Computed values

PBEsol+DMFT predicts that Cu3Au-type Ni3In (uniaxial strain ε = +1.2% along [001]) has a largest lasting moment of a d shell in the paramagnet of 0.210 μB, a largest instantaneous moment of a d shell of 1.002 μB and a mass enhancement of the quasiparticles of 1.913.
PBEsol+DMFT predicts that TiCuAl2 [P4/mmm, no. 123] has a largest lasting moment of a d shell in the paramagnet of 0.166 μB, a largest instantaneous moment of a d shell of 1.676 μB and a mass enhancement of the quasiparticles of 1.146.
PBEsol+DMFT gives Sr2IrNi [R3m, no. 160] a largest lasting moment of a d shell in the paramagnet of 0.212 μB, a largest instantaneous moment of a d shell of 1.006 μB and a mass enhancement of the quasiparticles of 1.312.
PBEsol+DMFT predicts that TiPt4Al [Cmmm, no. 65] has a largest lasting moment of a d shell in the paramagnet of 0.091 μB, a largest instantaneous moment of a d shell of 1.527 μB and a mass enhancement of the quasiparticles of 1.042.
PBEsol+DMFT predicts that CrPt5 [P-62m, no. 189] (remark: not the ground state) has a largest lasting moment of a d shell in the paramagnet of 3.125 μB and a largest instantaneous moment of a d shell of 3.486 μB.
PBEsol+DMFT predicts that IrRhAl2 [Fm-3m, no. 225] has a largest lasting moment of a d shell in the paramagnet of 0.042 μB, a largest instantaneous moment of a d shell of 1.129 μB and a mass enhancement of the quasiparticles of 1.054.
PBEsol+DMFT predicts that Ca5VO6 [C2/m] (remark: not the ground state) has a largest lasting moment of a d shell in the paramagnet of 2.936 μB and a largest instantaneous moment of a d shell of 3.005 μB.
PBEsol+DMFT predicts that L12 TiPd3 [Pm-3m, no. 221] has a largest lasting moment of a d shell in the paramagnet of 0.190 μB, a largest instantaneous moment of a d shell of 1.601 μB and a mass enhancement of the quasiparticles of 1.220.
PBEsol+DMFT gives Hf3NbCN3 [Pm-3m, no. 221] a largest lasting moment of a d shell in the paramagnet of 0.140 μB, a largest instantaneous moment of a d shell of 1.613 μB and a mass enhancement of the quasiparticles of 1.084.
PBEsol+DMFT gives LiAgRuH6 [P-6m2, no. 187] a largest lasting moment of a d shell in the paramagnet of 0.169 μB, a largest instantaneous moment of a d shell of 1.421 μB and a mass enhancement of the quasiparticles of 1.158.
PBEsol+DMFT gives LuNi4In [F-43m, no. 216] a largest lasting moment of a d shell in the paramagnet of 0.099 μB, a largest instantaneous moment of a d shell of 1.015 μB and a mass enhancement of the quasiparticles of 1.500.
PBEsol+DMFT predicts that Nb2MoCo [P4/mmm, no. 123] (uniaxial strain ε = +1.2% along [001]) has a largest lasting moment of a d shell in the paramagnet of 0.666 μB, a largest instantaneous moment of a d shell of 1.739 μB and a mass enhancement of the quasiparticles of 1.657.
PBEsol+DMFT predicts that VAs4 [C2/c, no. 15] has a largest lasting moment of a d shell in the paramagnet of 0.690 μB, a largest instantaneous moment of a d shell of 2.026 μB and a mass enhancement of the quasiparticles of 1.674.
PBEsol+DMFT predicts that ordered Mo0.5W1.5O3 [R3, no. 146] has a largest lasting moment of a d shell in the paramagnet of 0.020 μB, a largest instantaneous moment of a d shell of 1.589 μB and a mass enhancement of the quasiparticles of 1.028.
PBEsol+DMFT gives half-Heusler NbCoGe a largest lasting moment of a d shell in the paramagnet of 0.038 μB and a largest instantaneous moment of a d shell of 1.717 μB.
PBEsol+DMFT gives TiTaAl [P63/mmc] a largest lasting moment of a d shell in the paramagnet of 0.093 μB, a largest instantaneous moment of a d shell of 1.635 μB and a mass enhancement of the quasiparticles of 1.075.